DFT results

- trigonal Ti8Al2C3N3 [P-3m1], Ga substituting for Al, Ga doping level: 12.5%: hybrid DFT (HSE06) average DOS within approximately ±0.4 eV of the Fermi level 0.249 states/eV per atom
- orthorhombic BaSrGe3(001) slab [Cmcm], 8.4 Å thick film: DFT (r2SCAN) E_vac − EF 3.07 eV
- monoclinic HgZn2SSe2 [Cm], Sb substituting for Se (next to 2 Hg and 2 Zn), substituted fraction x = 1/12: r2SCAN+D4 computed largest energy gap near the Fermi level 0.413 eV, computed E_gap (HOMO-LUMO) 0.000 eV
- YScCu [I4mm], neutral Y-on-Cu antisite, 27-atom cell: DFT (PBEsol) average DOS within approximately ±0.4 eV of the Fermi level 1.202 states/eV per atom
- tetragonal NbPd14Ag [P4/mmm], Zn substituting for Pd (site 1 of 5), substituted fraction x = 1/28: DFT-LDA (remark: doubtful: it includes the strain energy of another functional's geometry) substitution energy E_sub -1.18 eV
- orthorhombic Cu2In3Ga3P4S4 [I222]: SOGGA11 computed E_gap 0.32 eV
- orthorhombic CdHg3STe3 [Pmm2], Ag substituting for Cd, substituted fraction x = 1/4: DFT (r2SCAN) unit cell dimension a 4.532 Å, unit cell dimension b 4.486 Å, lattice parameter c 12.82 Å, avg. dopant–NN distance (4 neighbors) 2.679 Å, per-atom volume change ΔV/V0 -0.978 %
- trigonal BaCu2GeS4 [P3_121], neutral Cu-site vacancy, 24-atom supercell: DFT (r2SCAN) average outward movement of the atoms coordinating the defect site 0.095 Å, maximum atomic displacement in the host lattice 0.154 Å
- rhombohedral potassium hexafluoroiridate(V) [R-3m], (11-20) surface plane, 15.2 Å thick film: mBEEF (remark: doubtful: the gap is so narrow that the bands may be crossed or inverted) computed E_gap 0.07 eV
- epsilon-iron monosilicide, W substituting for Fe, substituted fraction x = 1/16: DFT (PBEsol) substitution energy E_sub 1.68 eV
- MnCo2Sn3 [Cmmm]: SevenNet-0 (machine-learned potential) cell volume per atom 18.0 Å³/atom
- tetragonal RuIrO4(110) slab [I4_1md], 8.9 Å thick film: optPBE-vdW average DOS within approximately ±0.2 eV of the Fermi level 0.778 states/eV per atom
- Ti3Te, (111)-oriented slab, ≈7-Å-thick layer: DFT (r2SCAN) E_vac − EF 3.85 eV
- monoclinic Ir4Co [C2/m], neutral interstitial C atom, 30-atom supercell: DFT (r2SCAN) maximum atomic displacement in the host lattice 0.108 Å
- monoclinic Ti2Ta2Ge3Si5 [C2], In substituting for Si (next to 4 Ge, 5 Si, 3 Ta and 2 Ti), substituted fraction x = 1/10: r2SCAN+rVV10 (remark: doubtful: it includes the strain energy of another functional's geometry) substitution energy E_sub 1.11 eV
- tetragonal La2Pd3InSn4 [P-4m2]: DFT (r2SCAN) average DOS within approximately ±0.4 eV of the Fermi level 0.374 states/eV per atom
- Sr2FeO3 [Immm]: DFT (PBEsol) (remark: doubtful) cell volume per atom 14.1 Å³/atom
- ScRuGa [P-62m]: DFT (PBEsol) average DOS within approximately ±0.4 eV of the Fermi level 0.540 states/eV per atom
- CuBiO3, (100)-oriented slab, with a thickness of about 10 Å, orientation given in the ordered crystal's own axes: hybrid DFT (HSE06) E_vac − EF 5.52 eV
- tetragonal MnPd8 [I4/mmm], neutral interstitial C atom, Mn-rich environment, 27 atoms per supercell: MACE-MPA-0 (machine-learned potential) ΔEf 0.42 eV
- orthorhombic Mn2Fe2PtNi [Amm2]: hybrid DFT (HSE06) total magnetic moment per atom 2.45 Bohr magnetons per atom
- BiO2 [C2/c], (110) surface, 5.9 Å film: r2SCAN+D3(BJ) surface energy 1.23 J m⁻²
- trigonal MgRh3In2 [P-3m1]: hybrid DFT (HSE06) average DOS within approximately ±0.4 eV of the Fermi level 0.234 states/eV per atom
- tetragonal BaPd2InAl(100) slab [P4/nmm], 4.6 Å thick film: DFT (r2SCAN) mean distance to the closest neighbouring atom 2.715 Å, film thickness measured between the outermost atomic centers 4.008 Å, separation of the closest pair of atoms 2.478 Å